DFT results

* C11b WSi₂(110)/TaN(111)/C11b WSi₂(110) junction with 7 atomic layers of N-terminated rock-salt TaN, written from the bottom layer up, lattice-matched with 3:7:3 surface cells, strains up to 3.4%, close-packed rows misoriented by 19° at the lower interface and 19° at the upper: RPBE (remark: the same calculation in r2SCAN missed its lab check; an idealized interface; a lower structure may exist; a layer is distorted or partly rebuilt; counted to the lower form of the bare face) W_ad at the lower WSi₂/TaN interface 1.07 J/m2, work of adhesion of the top WSi₂ on TaN 1.01 J/m2
* CsCl-type RuAl(110) / 4 atomic planes of rock-salt TiN(001) / CsCl-type RuAl(110) junction, written from the bottom layer up, lattice-matched with 7:10:7 surface cells, strains up to 0.9%, close-packed rows misoriented by 9° at the lower interface and 9° at the upper: GGA-PBEsol (remark: the same calculation in r2SCAN missed its lab check; an idealized interface; a lower structure may exist) W_ad at the lower RuAl/TiN interface 2.25 J/m2
* Ir/TaN/Ir trilayer of fcc Ir(111) and N-terminated rock-salt TaN(111), 7 atomic planes thick, lowest layer named first, shared in-plane supercell holding 4:3:4 surface cells, peak strain 0.7%, angle between close-packed rows across the lower interface 30°, across the upper 30°, metal on both sides oriented alike: GGA-PBEsol (remark: the same calculation in r2SCAN missed its lab check; an idealized interface; a layer is distorted or partly rebuilt; counted to the lower form of the bare face) W_ad of the Ir(bottom)/TaN interface 1.73 J/m2, work of adhesion between the TaN and the upper Ir 1.73 J/m2
* Ti-terminated C49 TiSi2(010) / 7 atomic planes of Ta-terminated rock-salt TaN(111) / Ti-terminated C49 TiSi2(010) junction, written from the bottom layer up, lattice-matched with 8:12:8 surface cells, strains up to 2.9%, close-packed rows misoriented by 11° at the lower interface and 11° at the upper: r2SCAN meta-GGA (remark: this method missed its lab check; an idealized interface) work of adhesion of the top TiSi₂ on TaN 4.08 J/m2